V_{Se} (q = 0) in In2BiSe (space group I4_1/amd) was studied in r2SCAN+rVV10, where its vacancy-induced change in total magnetic moment equals 0.00 Bohr magnetons.